We ran r2SCAN on HSE06 geometries on N on O's site next to interstitial H in monoclinic HfO2 (P21/c) (charge +1, spin 1/2, on the O site with 3 Hf at a mean 2.08 Å, about C1 symmetry, nucleus: Hf with 6 O at 2.03 to 2.21 Å and 1 N at 2.50 Å, 2.5 Å from the atom with the most spin) (remark: this charge is never the stable one; the isotropic part lacks core polarization) and found that its ¹⁷⁷Hf isotropic hyperfine parameter a_iso is 2.89 MHz and its dipolar ¹⁷⁷Hf hyperfine coupling constant T (A∥ = a_iso + 2T) is 5.85 MHz.
When a La_Zr center in HfZrO4 (Pc) (polar orthorhombic phase, Hf and Zr in alternate (001) planes, charge +2, spin 3/2, about C1 symmetry, nucleus: Hf with 7 O at 2.02 to 2.32 Å, 5.11 Å from the atom with the most spin) is calculated with HSE06 (remark: a lower, rearranged state exists; the ground state is unsure; the defect's images may have set the spin's place; the isotropic part lacks core polarization), the ¹⁷⁷Hf isotropic hyperfine parameter a_iso is -8.67 MHz and the dipolar ¹⁷⁷Hf hyperfine coupling constant T (A∥ = a_iso + 2T) is -0.35 MHz.
We ran HSE06 on a vacancy of Hf next to a vacancy of O in HfSiO4 (I41/amd) (charge -3, spin 1/2, about Cs symmetry, nucleus: Hf with 8 O at 2.11 to 2.26 Å, 3.65 Å from the atom with the most spin) (remark: the isotropic part lacks core polarization) and found that its ¹⁷⁷Hf isotropic hyperfine parameter a_iso is 31.3 MHz and its dipolar ¹⁷⁷Hf hyperfine coupling constant T (A∥ = a_iso + 2T) is 2.23 MHz.